Computed values

HfWO5 (space group Pmc21, orthorhombic) by hybrid DFT (HSE06) => calculated energy band gap 3.56 eV
Cs6TiCrO7 (space group Pc, monoclinic) by DFT (r2SCAN) => maximum site-projected spin moment 1.820 μ_B
GaS, atomically thin sheet, -0.5% in-plane uniaxial strain perpendicular to the shortest lattice vector by DFT (r2SCAN) => calculated energy band gap 2.80 eV
WS2, atomically thin sheet, uniaxial strain of -0.5% parallel to the shortest primitive vector by DFT-PBE => minimum optical phonon frequency ω_min at the Γ point (imaginary modes negative) 282.1 cm^-1